Task: estimate the DD-r2SCAN result for an As atom occupying a N lattice site next to a Zn atom occupying a Ga lattice site (As(N)–Zn(Ga)) in wurtzite GaN in P6_3mc, hexagonal (minimum-energy configuration at every charge state) (remark: not checked against measurements).
Answer: relaxation volume of the defect with charge 0 16.9 Å^3, slope of the defect formation energy versus biaxial strain in the (001) plane (tensile positive) for charge state 0 -291 meV/%, minimum ∂E_form/∂ε over orientations, uniaxial tension along [100] with lateral relaxation, charge state 0 -140 meV/% and strain derivative of the defect formation energy for uniaxial stress along [100] (tensile strain positive), charge state 0, maximum over defect orientations -77 meV/%

Q: What does r2SCAN+rVV10 give for a perovskite-type BaTiO3/BaSnO3 superlattice with (110) interfaces (alternating 1 and 1 cation layers, zero stress, space group P4mm, pseudocubic axes with a ≤ b) (remark: not checked against measurements)?
A: The average a-axis polar displacement of titanium atoms is 0.000 Å, the mean polar displacement Δ_Ti along b is 0.000 Å, the average polar shift of Ti in the c direction is 0.179 Å and the ionic polarisation (point-charge model, formal valences) is 13.0 μC/cm².

Task: estimate the optB86b-vdW on r2SCAN geometries result for Co diffusing by the vacancy mechanism in MoSi2 in I4/mmm, tetragonal (on the Si sublattice, in a pair with one Si vacancy) (remark: not checked against measurements; a lower resting form in this method isn't counted; an upper bound; activation energies built on it missed their lab check).
Answer: migration barrier within the (001) plane 0.47 eV and upper bound on the migration barrier for three-dimensional diffusion 2.00 eV

Task: estimate the rev-vdW-DF2//r2SCAN+rVV10 result for the ligand transfer F* + Hacac → acac* + HF, which hands acac to a top Si atom (originally bonded to 3 N and 1 F) on F/NH-terminated β-Si3N4(0001) (6.0 F/nm², 6.0 NH/nm²) (surface area of 1.50 nm² per cell) (remark: r2SCAN+rVV10 missed its lab check on barriers).
Answer: E_a from the adsorbed state 1.95 eV, apparent activation barrier relative to the separated reactants 1.49 eV, E_TS − E_products(ads) 1.10 eV and max_(i<j) (E_j − E_i) along the reaction path, including desorption 1.95 eV

Task: estimate the DD-PBE0 on HSE06 geometries result for a Co atom occupying a Zr lattice site (Co(Zr)) in m-ZrO2 (charge -2, spin 3/2, about C1 symmetry, nucleus: Zr with 7 O at 1.97 to 2.34 Å, 3.85 Å from the atom with the most spin) (remark: not checked against measurements).
Answer: ⁹¹Zr quadrupole coupling constant C_Q -23.0 MHz

Q: What does HSE06 give for interstitial Co in MgO in Fm-3m (in the lowest form on its migration path) (remark: a rival form or path lies close; not checked against measurements)?
A: The charge-state +1 relaxation volume, Fermi level pinned to the valence band edge is 22.4 Å^3 and the Ω_rel for q = +1 with E_F at the conduction-band minimum is 32.7 Å^3.

Task: estimate the rev-vdW-DF2 result for an ordered monolayer of the phosphonic acid C6H7O3P (R-PO(OH)2 → RPO3* + H2, R = phenyl) on bare Pt(111) (4.28 molecules per nm², 2 per cell) (remark: this kind of calculation missed its lab check; such changes were mostly too negative).
Answer: ΔWF upon coating -1.81 eV

Task: estimate the HSE06 result for a Rh atom occupying a Ga lattice site (Rh(Ga)) in β-Ga2O3 (charge +1, spin 1/2, on the Ga site with 6 O at a mean 2.00 Å, about Cs symmetry, nucleus: Ga with 6 O at 1.92 to 2.10 Å, 3.08 Å from the atom with the most spin, mean of 2 alike).
Answer: ⁶⁹Ga quadrupole coupling constant 12.5 MHz, quadrupole asymmetry parameter 0.09 and site spin magnetisation (Voronoi-cell integration) -0.001 electrons